{"formula": "ScZrGa4", "sg": "Imm2", "case": "(010) surface, 9.8 Å film", "xc": "DFT (PBEsol)", "work function [eV]": 4.32}
{"formula": "Cs2LiFeCl6", "case": "(110) film, about 14 Å thick, with I for the outermost Cl", "xc": "r2SCAN meta-GGA", "work function [eV]": 5.42}
{"formula": "HfZr5N5(100)", "sg": "C2/m, monoclinic", "case": "film thickness 14.5 Å", "xc": "HSE06 hybrid DFT", "work function [eV]": 2.81}
{"formula": "Pd2NiTe6", "sg": "P-31m", "case": "(10-10) surface, 6.0 Å film", "xc": "r2SCAN+rVV10", "work function [eV]": 4.92}
{"formula": "MnSeTe", "sg": "P3m1, trigonal", "case": "isolated sheet, 1-layer-thick film", "xc": "HSE06 hybrid DFT", "remark": "doubtful", "work function [eV]": 4.87}
{"formula": "Ir4Co(110)", "sg": "I4/m, tetragonal", "case": "film thickness 12.6 Å", "xc": "SCAN+rVV10", "work function [eV]": 5.35}
{"formula": "Ru3RhAl4(110)", "sg": "P4/mmm, tetragonal", "case": "film thickness 8.4 Å", "xc": "HSE06 hybrid DFT", "work function [eV]": 4.80}
{"formula": "1T-tantalum carbosulfide", "case": "isolated sheet, 2-layer stack", "xc": "HSE06+D3(BJ)", "remark": "doubtful", "work function [eV]": 5.56}
{"formula": "MgPtCuIn(110)", "sg": "F-43m, cubic", "case": "film thickness 11.2 Å", "xc": "HSE06 hybrid DFT", "work function [eV]": 4.19}
{"formula": "Ti3Ta(100)", "sg": "Imm2, orthorhombic", "case": "film thickness 7.0 Å", "xc": "r2SCAN meta-GGA", "work function [eV]": 3.32}
{"formula": "hR24-tungsten triboride(10-10)", "case": "film thickness 6.0 Å", "xc": "HSE06 hybrid DFT", "work function [eV]": 5.43}
{"formula": "Sc4RhGa3", "case": "(110)-oriented slab, thickness ≈ 9 Å, In substituted for the outermost Ga", "xc": "HSE06 hybrid DFT", "work function [eV]": 4.21}
{"formula": "YRhGe(110)", "sg": "Pnma, orthorhombic", "case": "film thickness 9.1 Å", "xc": "MVS", "work function [eV]": 3.54}
{"formula": "Nb3Ga2C(001)", "sg": "P4132, cubic", "case": "film thickness 7.0 Å", "xc": "WC", "work function [eV]": 3.89}
{"formula": "Au2Ag3", "case": "(0001)-oriented slab, approx. thickness: 12 Å, orientation: {111} (parent cubic basis), substitution: Li for outermost Ag", "xc": "LDA+SOC", "remark": "doubtful", "work function [eV]": 3.61}
{"formula": "Ti3AsSe3", "sg": "P63/m", "case": "(10-10) surface, 8.5 Å film", "xc": "r2SCAN meta-GGA", "work function [eV]": 4.48}
{"formula": "YPd2Si(10-10)", "sg": "P63/mmc, hexagonal", "case": "film thickness 7.3 Å", "xc": "r2SCAN meta-GGA", "work function [eV]": 3.63}
{"formula": "La5Cu4Zn(110)", "sg": "P4/mmm, tetragonal", "case": "film thickness 7.6 Å", "xc": "r2SCAN meta-GGA", "work function [eV]": 2.92}
{"formula": "lacunar spinel V4GaSe8", "sg": "F-43m", "case": "(001) surface, 15.1 Å film", "xc": "DFT (PBEsol)", "work function [eV]": 5.07}
{"formula": "TiPdNiAl(110)", "sg": "F-43m, cubic", "case": "film thickness 6.4 Å", "xc": "HSE06 hybrid DFT", "work function [eV]": 4.22}
{"formula": "CaCo2Si2", "case": "(100)-oriented slab, thickness ≈ 10 Å, Zn substituted for the outermost Co", "xc": "HSE06 hybrid DFT", "work function [eV]": 4.30}
{"formula": "HfPdCuSi2", "sg": "I-4m2", "case": "(100) surface, 5.6 Å film", "xc": "r2SCAN meta-GGA", "work function [eV]": 4.66}
{"formula": "Sc2CuSe", "sg": "Cmcm", "case": "(001) surface, 11.6 Å film", "xc": "HSE06 hybrid DFT", "work function [eV]": 3.22}
{"formula": "Mg5Au6Ga(001)", "sg": "Immm, orthorhombic", "case": "film thickness 6.9 Å", "xc": "DFT (PBEsol)", "work function [eV]": 4.13}